{"formula": "HfTa₆Sn₆", "sg": "No. 191", "xc": "DFT-r2SCAN", "elastic constant (C11) [GPa]": 274, "elastic constant (C12) [GPa]": 92.0, "elastic constant (C13) [GPa]": 51.6, "elastic constant (C33) [GPa]": 235, "elastic constant (C44) [GPa]": 73.3}